Computed values

We ran VASP (PBE) on Pd grown at 0.2 ML/s on Pd(100) held at 450 K and found that its activation energy for terrace diffusion is 0.737 eV, its migration barrier over a descending step is 0.901 eV, its log10(island count per cm2) is 12.50, its relative exposed seed area (1 ML deposited) is 30.2 % and its fraction of atoms intermixed into the seed by exchange is 0.0 %.